Simulation summary

ωB97M-V/SMD//B3LYP-D4 predicts that the second intermediate in the aqueous cleavage of the Si-O bond of Si(OH)3-OSiH3 (a cluster model of SiO2) by HF2⁻ with NH4⁺ (3 further explicit waters, etchant at 1 mol/L, its parts already together, associative path; at this point: adduct) has a Wiberg bond index of the Si–O bond to the leaving group of 0.38, an intrinsic atomic orbital partial charge on the central silicon atom of 1.92 e, a leaving O atom charge (IAO) of -0.89 e and a Wiberg bond index of the newly formed Si–F bond of 0.52.
LAK on r2SCAN geometries predicts that a Zn atom (neighbours O at 1.94, 2.00, 2.04 and 2.44 Å; nearest metal Ga at 2.65 Å; 2.19 Å from the defect) at an O vacancy (charge +1; the missing O was bonded to 1 Ga and 2 Zn; nearest metals Ga at 1.5 Å, Zn at 2.1 Å, Zn at 2.2 Å, Ga at 2.9 Å and Ga at 3.2 Å) in a-GaZnO (Ga:Zn = 1:1) (remark: a learned potential made the glass; this form is never the stable one in HSE06) has a l = 0 component of the spin population in the atom's PAW augmentation sphere of 0.051 electrons, a spin-up minus spin-down p occupancy of the atom's PAW sphere of 0.045 electrons and a d-orbital spin population in the atom's PAW sphere of 0.008 electrons.
r2SCAN + T-matrix and Boltzmann transport predicts that Si incorporated on the Al sublattice in wurtzite AlN (defects of charge +1 at 1×10²⁰ cm⁻³, no scattering by free electrons or holes, mean over crystal directions) (remark: this method missed its lab check on dopants that give free carriers; the defect's scattering is probably a little low) has a phonon thermal conductivity degradation (T = 300 K) of 11 % and a Δ(1/κ) at 300 K of 0.35 m K/kW.
r2SCAN-D4/SMD//B3LYP-D4 predicts that Si–Si scission by HCl(aq) in SiH₃-SiH₃ (Si cluster model) (1 M pre-complexed etchant, +3 explicit H2O, direct reaction, no adduct formed) (remark: this method missed its lab check; the change with temperature is unreliable) has a lg(k/s⁻¹) per bond from Eyring theory at 80 °C and c(preassociated etchant) = 1 mol/L of -8.2.
HSE06 on r2SCAN geometries gives an O atom (bonded to 1 In and 3 Zn; 3.15 Å from the defect) at an O vacancy (charge +2; the missing O was bonded to 3 In; nearest metals In at 2.1 Å, In at 2.2 Å, In at 2.2 Å, Zn at 3.0 Å and In at 3.2 Å) in InGaZnO₄ with an amorphous structure (remark: such values missed their lab check; a learned potential made the glass) a ¹⁷O quadrupolar coupling constant C_Q of -1.33 MHz.
RPBE//rev-vdW-DF2 predicts that PH₃ adsorbed on the Si-terminated Mo₃Si(110) surface (remark: the same calculation in rev-vdW-DF2 missed its lab check) has an E_ad (negative = bound) of -0.82 eV.
r2SCAN+rVV10 on r2SCAN geometries gives cleavage on the (110) plane of CoSi2 in Fm-3m (fluorite-type structure, cut between atomic planes 1.88 Å apart, with Co and Si outermost on both sides) (remark: not checked against measurements) a relaxed work of separation W_sep in the 1×1 surface cell (both surfaces combined) of 4.38 J/m², an unrelaxed work of separation (both surfaces combined) of 4.45 J/m² and a peak cohesive stress in unrelaxed cleavage, approximated by the stress at r2SCAN's peak-stress opening of 32.4 GPa.
r2SCAN+rVV10 on rescaled rev-vdW-DF2 geometries gives N in place of one Si atom 1.6 Å below the Ni/Si-terminated NiSi(010) surface (axes b < a < c, N relaxes off the site) (remark: the same calculation in rev-vdW-DF2 missed its lab check on pure metals; metastable, as a structure with a displaced host atom lies lower) a ΔE_sub (N from NH₃(g) − 3/2 H₂(g), Si to Si(s)) of 2.29 eV and an E_segr from a like site at 5.0 Å depth to this site (negative if exothermic) of -1.63 eV.
HSE06//r2SCAN+rVV10 gives the reaction NH2(surface) + HBr(g) → Br(surface) + NH3(g) on rearranged form of amorphous Si3N4 with NH2 and NH, after replacing 0.9 NH2 per nm² by Br (1.16 nm² cell) (remark: not checked against measurements; its edge-sharing tetrahedra may be unusually reactive; one patch of a glass that a learned potential made) a coverage-averaged reaction energy, 0 → this coverage of -0.47 eV.
ωB97M-V//ωB97X-D3(BJ) gives the gas-phase dissociation MoO2(Me-amd)⁻ → MoO(Me-amd) + O⁻ (Me-amd: N,N'-dimethylacetamidinato) (remark: not checked against measurements) a 0 K dissociation energy of 6.38 eV.
RPBE//rev-vdW-DF2 predicts that H₂ on Ru(10-15) with 5.9 preadsorbed C₂H₅ per nm² (in-plane cell area 1.35 nm²) (remark: the same calculation in rev-vdW-DF2 missed its lab check on clean surfaces; the layer rearranges into a lower form than its reference; it may split as it lands; the search may have missed a lower arrangement of the layer) has an E_ad (negative = bound) of 0.03 eV and a change in E_ads with respect to the pristine surface (positive = less strongly bound) of 0.44 eV.
ωB97M-V/SMD//B3LYP-D4 predicts that Ga–Sb bond cleavage in GaCl₂(H₂O)-SbH₂ (a cluster model of GaSb) by HF in aqueous solution (3 additional explicit waters, etchant concentration 1 mol/L, via initial coordination of the entering group to the metal) (remark: this method missed its lab check; the metal has fewer neighbors than in many solids, so may react far more easily than its film; the metal may hold too few waters; ωB97M-V's barriers on metals are below measured ones) has a maximum Gibbs energy rise from the reactants or any minimum to a later transition state at 25 °C of 78.3 kJ/mol and a log10(k_Eyring/s⁻¹) per bond at 25 °C with 1 mol/L etchant of -0.9.
PBE0-D3(BJ) predicts that the gas-phase reaction InCl2(NC4H8) → InCl2 + NC4H8 (NC4H8: pyrrolidino) has an In-N bond distance to the departing ligand in the reactant complex of 1.981 Å, a total Wiberg-Mayer bond index to the leaving ligand of 0.94, an inverse compliance constant of the breaking bond of 279 N/m, an atoms-in-molecules (AIM) charge on the leaving ligand in the reactant of -0.45 e and a ΔE_elec for dissociation into unrelaxed fragments of 236 kJ/mol.
DFT-PBEsol predicts that the Al adatom on Al-terminated θ-CuAl2(001) (bulk-terminated, minimum-surface-energy termination) (remark: not checked against measurements) has an effective formation energy for the stoichiometric composition of the bulk at 300 °C, relative to that bulk of 0.53 eV.
r2SCAN+rVV10 predicts that a short-circuited MIM structure (insulator: wurtzite AlN(0001), electrodes: NiAl(110)) (8 cation planes thick, CsCl-type NiAl strained to fit the film, abrupt single-domain model, at the interface that the polarization points toward) (remark: not checked against measurements; the electrode is strained by up to 6.0%) has a number of contacts per unit area between film Al and electrode Ni atoms of 12.0 per nm², a length of the shortest contact between aluminum in the film and nickel in the electrode of 2.45 Å, an average Al–Ni contact length (Al in the film, Ni in the electrode) of 2.56 Å, an areal density of Al(film)–Al(electrode) contacts of 4.8 per nm², a shortest interatomic distance between aluminum in the film and aluminum in the electrode of 2.89 Å and a mean Al–Al contact length across the film/electrode interface of 2.90 Å.
harmonic transition-state theory on rev-vdW-DF2 gives the reaction Ni(tmeda)Cl2* → NiCl2* + tmeda* on Si-terminated NiSi2(111) (tmeda: tetramethylethylenediamine) (remark: this method missed its lab check on barriers; the path may rise further; a lower path, on which other bonds change too, may exist; it probably has a faster way to split; only an estimate, as no saddle converged) a log10 of the forward rate constant in s⁻¹ at 200 °C of 4.2, a log10 of the forward rate constant in s⁻¹ at 300 °C of 5.5, a log10 of the forward rate constant in s⁻¹ at 400 °C of 6.5, a log10 of the reverse rate coefficient in s⁻¹ per surface site at 300 °C, for unit coverages of the reacting species of -3.6 and a log10 of the reactive uptake coefficient per gas-surface collision at T = 300 °C of 0.0.
PBEsol on r2SCAN geometries predicts that interstitial Cu in amorphous WO₃ (E_F at midgap) (remark: not checked against measurements; a learned potential made the glass) has a most stable charge state of 2 e.
transition-state theory on ωB97M(2)//PBE0-D3(BJ) gives the gas-phase reaction RuCp(dmpd) + H2 → Ru(dmpd)H + CpH (dmpd: 2,4-dimethylpentadienyl) (remark: not checked against measurements; the saddle lies below the separated products; oxidative addition wasn't searched) a decadic logarithm of the rate per molecule (s⁻¹) at T = 200 °C with 100 Pa of the co-reactant of -25.7, a decadic logarithm of the rate per molecule (s⁻¹) at T = 300 °C with 100 Pa of the co-reactant of -19.5 and a decadic logarithm of the rate per molecule (s⁻¹) at T = 400 °C with 100 Pa of the co-reactant of -15.1.
r2SCAN+rVV10 predicts that substitutional defect Na_W in an unsupported 2H-WS₂ sheet one monolayer thick (remark: not checked against measurements) has an E_form (neutral) relative to body-centered cubic Na and W of 5.03 eV.
r2SCAN-D4//ωB97X-D3(BJ) predicts that the gas-phase dissociative electron attachment e⁻ + C5Me5H → C10H15 (SMILES [CH2]C1=C(C)C(C)C(C)=C1C) + H⁻ (parent molecule: pentamethylcyclopentadiene) (remark: not checked against measurements) has an E_th (thermochemical, 0 K) of 2.66 eV.
r2SCAN with HSE06 band edges gives Ce incorporated on the Li sublattice in ferroelectric LiNbO₃ (using elemental reference phases for the atomic chemical potentials) (remark: not checked against measurements) a formation energy for E_F in the middle of the band gap of -4.82 eV and a favored charge state for the Fermi level at the gap center of 3 e.
DFT-PBEsol gives interstitial Al diffusion in hafnon (HfSiO₄) (path: the lowest for long-range travel along one line, charge +3) (remark: not checked against measurements) a lowest eigenvalue of the saddle-point elastic dipole tensor relative to the orientation-averaged ground state (positive for lattice expansion) of 0.0 eV, a middle principal value of the elastic dipole difference between the transition state and the orientational average of the ground state, positive for expansion of 3.9 eV and a ΔP_max, largest principal elastic dipole of the transition state after subtracting the orientation-averaged ground-state dipole (positive for dilatation of the crystal) of 4.6 eV.
r2SCAN+rVV10 gives the reaction Sn(hfac)3* + F* + Hhfac(g) → Sn(hfac)4* + HF(g) at a top Sn atom (originally bonded to 5 O and 1 F) on fluorinated rutile SnO₂(110) (9.3 F/nm²) (surface area of 1.29 nm² per cell) (remark: not checked against measurements; a state may be metastable; crowded by its periodic images; sensitive to the slab's thickness; the last uptake includes an O atom's return to its site) a ligand uptake energy (negative = exothermic) of 1.48 eV.
HSE06 on r2SCAN geometries predicts that an O atom (neighbours Zn at 1.88 Å (which has 4 O), Zn at 2.02 Å (5 O), Zn at 2.06 Å (4 O), In at 2.32 Å (4 O); 3.4 Å from the defect) at an O vacancy (charge 0; the missing O was bonded to 1 In and 3 Zn; nearest metals Zn at 1.7 Å, In at 1.9 Å, Zn at 1.9 Å, Zn at 2.2 Å and Zn at 3.0 Å) in a-InZnO (In:Zn = 1:3) (remark: such values missed their lab check; a learned potential made the glass; it may ionize in a larger cell) has a ¹⁷O quadrupolar coupling constant C_Q of -2.97 MHz and an electric field gradient asymmetry parameter of 0.44.
r2SCAN on r2SCAN+rVV10 geometries gives intact adsorbed AlCl on hydroxylated α-cristobalite SiO₂(101) (single silanols, 4.9 OH/nm²) (areal coverage of 0.61 per square nanometer) (remark: at best metastable, as a reacted form is lower) a ΔVL on adsorption with respect to the adsorbate-free substrate of 0.36 eV.
r2SCAN-D4//ωB97X-D3(BJ) predicts that gaseous RhI(CO)2 (name: dicarbonyliodorhodium) (remark: not checked against measurements) has an IE_v of 8.81 eV, an adiabatic ionisation energy of 8.76 eV and an EA_ad of 2.49 eV.
ωB97M-V//ωB97X-D3(BJ) gives gaseous MoCp(CO)(NO)⁺ (cation of: carbonyl(cyclopentadienyl)(nitrosyl)molybdenum) a lowest-energy spin multiplicity of 2.
r2SCAN+rVV10 gives a top Ni atom (originally bonded to 5 Cl) carrying 2 hfac (the surface has 2 Cl fewer) on NiCl₂(10-14) surface (surface area of 1.44 nm² per cell) (remark: crowded by its periodic images) a Bader charge of the Ni atom of 1.28 e, a total net charge on the ligands (Bader) of -1.48 e, an outward displacement of the Ni atom of 0.30 Å, a shortest Ni–surface bond length of 2.37 Å and a number of unbroken bonds between the Ni atom and the surface of 3.
rev-vdW-DF2 predicts that CH₃CH₂CH₂* dissociation to CH₃CH₂CH* and H* on C54-phase TiSi₂(131) with mixed Si/Ti termination (indexed with a < b < c) has a C–H distance in the transition state, breaking bond of 1.94 Å, a magnitude of the TS imaginary frequency with the slab atoms held fixed of 309 cm^-1, a net Bader charge of the adsorbate at the transition state of -1.45 e and a ΔZPE‡ (forward) of -0.16 eV.
HSE06 on r2SCAN geometries gives an O atom (bonded to 3 In and 1 Zn; 3.89 Å from the defect) at interstitial H (charge +1; as a hydroxyl; nearest metals Zn at 2.2 Å, In at 2.5 Å, In at 2.6 Å, In at 2.7 Å and In at 2.9 Å) in amorphous In-Ga-Zn-O (In:Ga:Zn = 10:1:1) (remark: such values missed their lab check; a learned potential made the glass) a ¹⁷O quadrupolar coupling constant C_Q of 3.09 MHz.
DFT-r2SCAN predicts that Ru on Al's site in α-Al2O3 in R-3c has a d_min(Ru–O), q = -1 of 2.07 Å, an off-center displacement of Ru (charge state -1) of 0.07 Å, a d_min(Ru–O), q = -5 of 1.98 Å and an off-center displacement of Ru (charge state -5) of 0.92 Å.
DFT-r2SCAN gives wurtzite GaN alloyed with Gd at 33.3% of the cation sites ((0001) growth plane, 0% biaxial strain, one quasi-random Ga₃₂Gd₁₆N₄₈ simulation cell, free of domain walls) (remark: not checked against measurements) a stress-form piezoelectric constant (e33) of 1.52 C/m2, a stress-form piezoelectric constant (e31) of -0.64 C/m2, a stress-form piezoelectric constant (e15) of -0.35 C/m2 and a thin-film piezoelectric stress constant e31,f (clamped) of -1.41 C/m2.